Simulation summary

## CaP (P6̄2m)
r²SCAN results
calculated E_gap: 0.6 eV

## TlHSe (P-1)
HSE06+D3(BJ) results
calculated E_gap: 1.2 eV

## BaLaCuSe₃ (Cmcm), on the lattice of BaYCuSe3
WC results
calculated E_gap: 1.0 eV

## HfTa₂TiN₂ (Pm)
MS1 results
calculated E_gap: 0.0 eV

## ZnPbF6 (R-3)
HLE17 results
calculated E_gap: 3.3 eV

## CrAu₃ (Pm3̄m)
optB86b-vdW results
remark: not the ground state
calculated E_gap: 0.0 eV

## ordered Hf₀.₂₅Zr₀.₇₅C (Cmmm)
HISS results
calculated E_gap: 0.0 eV

## RbMgRhH6 (F-43m)
HSE results
calculated E_gap: 4.3 eV

## K₄Pb₂S₂TeSe (Pm)
evGW0@r2SCAN results
calculated E_gap: 2.3 eV

## Sn₂Sb₂Te₅ (Cm)
GGA-PBEsol results
calculated E_gap: 0.0 eV

## Ba₂Tl₂O₅ (Ima2), -2.4% biaxial strain in the (001) plane
B1WC results
calculated E_gap: 0.0 eV

## Hf3Zr3AuSn (R3)
r2SCAN+SOC results
calculated E_gap: 0.0 eV